Calculated properties

Pd4Au3Ag2Sn3 [P-3m1] / MS2 / mean density of states in a window of roughly ±0.4 eV centred on EF: 0.392 states/eV per atom
Ga5AlN5P [P3m1, #156] / DFT-r2SCAN / mean density of states in a window of roughly ±0.4 eV centred on EF: 0.040 states/eV per atom